Computed values

Formula	Symmetry	Theory	Result
C4H14Na2O9S4	Pc	r2SCAN+rVV10	elastic stiffness C44 14.8 GPa; elastic stiffness C55 7.3 GPa; elastic stiffness C66 12.0 GPa; elastic stiffness C15 3.5 GPa; elastic stiffness C25 1.0 GPa; elastic stiffness C35 0.4 GPa
intermetallic Ca4Zn3	R-3m, no. 166	r2SCAN	elastic stiffness C11 54.1 GPa; elastic stiffness C12 19.5 GPa; elastic stiffness C13 14.2 GPa; elastic stiffness C33 53.7 GPa; elastic stiffness C44 17.0 GPa; elastic stiffness C14 1.0 GPa
calcium platinum germanide CaPtGe	Pnma, no. 62	r2SCAN	elastic stiffness C11 134 GPa; elastic stiffness C12 61.9 GPa; elastic stiffness C13 67.5 GPa; elastic stiffness C22 182 GPa; elastic stiffness C23 90.5 GPa; elastic stiffness C33 159 GPa
Gd2Te4O11	C2/c, no. 15	r2SCAN	elastic stiffness C46 -12.1 GPa
intermetallic BaCaSn3	Cmce, no. 64	r2SCAN	elastic stiffness C44 21.3 GPa; elastic stiffness C55 21.6 GPa; elastic stiffness C66 23.5 GPa
ThNF	R-3m, no. 166	r2SCAN	elastic stiffness C11 248 GPa; elastic stiffness C12 115 GPa; elastic stiffness C13 95.3 GPa; elastic stiffness C33 221 GPa; elastic stiffness C44 67.7 GPa; elastic stiffness C14 12.3 GPa
rubidium yttrium neptunium selenide Rb2Y2NpSe6	C2/m, no. 12	r2SCAN+rVV10	elastic stiffness C44 16.2 GPa; elastic stiffness C55 15.4 GPa; elastic stiffness C66 25.6 GPa; elastic stiffness C15 -6.7 GPa; elastic stiffness C25 6.7 GPa; elastic stiffness C35 -0.3 GPa
C10H18CaCl2N2O4	P21/c, no. 14	r2SCAN+rVV10	elastic stiffness C46 -0.7 GPa
As2SO6	P21212, no. 18	r2SCAN+rVV10	elastic stiffness C44 15.0 GPa; elastic stiffness C55 4.7 GPa; elastic stiffness C66 32.1 GPa
intermetallic NbCo2Zn	Fm-3m, no. 225	r2SCAN	elastic stiffness C11 268 GPa; elastic stiffness C12 134 GPa; elastic stiffness C44 129 GPa
strontium osmium oxide Sr3OsO6	P-1, no. 2	r2SCAN	elastic stiffness C11 171 GPa; elastic stiffness C12 90.9 GPa; elastic stiffness C13 84.3 GPa; elastic stiffness C22 121 GPa; elastic stiffness C23 101 GPa; elastic stiffness C33 166 GPa
Ga2MnTeO8	Cmmm, no. 65	r2SCAN+U	elastic stiffness C11 560 GPa; elastic stiffness C12 26.0 GPa; elastic stiffness C13 126 GPa; elastic stiffness C22 281 GPa; elastic stiffness C23 145 GPa; elastic stiffness C33 491 GPa
strontium iron ruthenium oxide Sr8Fe2Ru2O13	C2/m, no. 12	r2SCAN+U	elastic stiffness C44 61.4 GPa; elastic stiffness C55 51.0 GPa; elastic stiffness C66 57.2 GPa; elastic stiffness C15 6.8 GPa; elastic stiffness C25 13.8 GPa; elastic stiffness C35 19.2 GPa
La4Br5Cl	C2/m	r2SCAN+rVV10	elastic stiffness C46 -5.7 GPa
C10H11BrO	P21	r2SCAN+rVV10	elastic stiffness C11 19.4 GPa; elastic stiffness C12 4.7 GPa; elastic stiffness C13 6.6 GPa; elastic stiffness C22 25.2 GPa; elastic stiffness C23 7.7 GPa; elastic stiffness C33 18.2 GPa
C20H10Cl2N2O2	P-1, no. 2	r2SCAN+rVV10	elastic stiffness C11 23.0 GPa; elastic stiffness C12 21.9 GPa; elastic stiffness C13 4.6 GPa; elastic stiffness C22 47.5 GPa; elastic stiffness C23 8.8 GPa; elastic stiffness C33 64.6 GPa
Er3Ga5O12	Ia-3d	r2SCAN	elastic stiffness C11 297 GPa; elastic stiffness C12 125 GPa; elastic stiffness C44 97.7 GPa
NiP2F12	P-1, no. 2	r2SCAN+U+rVV10	elastic stiffness C45 6.9 GPa; elastic stiffness C46 -0.4 GPa; elastic stiffness C56 -3.4 GPa
MgFeVP4O14	P1, no. 1	r2SCAN+U	elastic stiffness C24 -5.8 GPa; elastic stiffness C25 5.2 GPa; elastic stiffness C26 9.7 GPa; elastic stiffness C34 3.3 GPa; elastic stiffness C35 5.2 GPa; elastic stiffness C36 23.0 GPa
Ag2GeSbTe4	P2/m, no. 10	r2SCAN+rVV10	elastic stiffness C46 11.7 GPa
intermetallic CaMg4Zn	Pmma, no. 51	r2SCAN	elastic stiffness C44 34.1 GPa; elastic stiffness C55 21.8 GPa; elastic stiffness C66 45.3 GPa
beta-CrHgO4	-	r2SCAN	elastic stiffness C11 117 GPa; elastic stiffness C12 45.4 GPa; elastic stiffness C13 50.5 GPa; elastic stiffness C22 49.6 GPa; elastic stiffness C23 32.5 GPa; elastic stiffness C33 68.1 GPa
intermetallic Y3NiIr2Al3	P-62m, no. 189	r2SCAN	elastic stiffness C11 152 GPa; elastic stiffness C12 91.8 GPa; elastic stiffness C13 109 GPa; elastic stiffness C33 154 GPa; elastic stiffness C44 60.3 GPa
yttrium zirconium niobium nitride Y3Zr2NbN6	C2/m, no. 12	r2SCAN	elastic stiffness C46 18.8 GPa
sodium hafnium phosphide Na8HfP4	Fd-3m, no. 227	r2SCAN	elastic stiffness C11 44.8 GPa; elastic stiffness C12 21.6 GPa; elastic stiffness C44 18.3 GPa
Ba3Zn2Ga2	C2/m	r2SCAN	elastic stiffness C44 5.6 GPa; elastic stiffness C55 8.1 GPa; elastic stiffness C66 9.2 GPa; elastic stiffness C15 8.2 GPa; elastic stiffness C25 0.9 GPa; elastic stiffness C35 5.1 GPa
PbBrF	P4/nmm, no. 129	r2SCAN	elastic stiffness C11 78.0 GPa; elastic stiffness C12 39.2 GPa; elastic stiffness C13 32.4 GPa; elastic stiffness C33 32.9 GPa; elastic stiffness C44 19.8 GPa; elastic stiffness C66 29.2 GPa
barium zinc antimonide Ba3Zn2Sb4	C2/m, no. 12	r2SCAN+rVV10	elastic stiffness C44 29.6 GPa; elastic stiffness C55 24.9 GPa; elastic stiffness C66 20.4 GPa; elastic stiffness C15 6.6 GPa; elastic stiffness C25 2.4 GPa; elastic stiffness C35 3.1 GPa
Cs2Ge2S5	C2/c, no. 15	r2SCAN+rVV10	elastic stiffness C11 26.1 GPa; elastic stiffness C12 11.7 GPa; elastic stiffness C13 11.4 GPa; elastic stiffness C22 25.5 GPa; elastic stiffness C23 11.9 GPa; elastic stiffness C33 25.5 GPa
genthelvite (Be3Zn4Si3O12S)	-	r2SCAN	elastic stiffness C11 203 GPa; elastic stiffness C12 102 GPa; elastic stiffness C44 66.5 GPa
strontium niobium oxide Sr4Nb5O15	C2/m, no. 12	r2SCAN	elastic stiffness C44 141 GPa; elastic stiffness C55 101 GPa; elastic stiffness C66 86.0 GPa; elastic stiffness C15 -37.5 GPa; elastic stiffness C25 21.0 GPa; elastic stiffness C35 12.9 GPa
Cu7Ag	Fm-3m	r2SCAN	elastic stiffness C11 178 GPa; elastic stiffness C12 139 GPa; elastic stiffness C44 77.5 GPa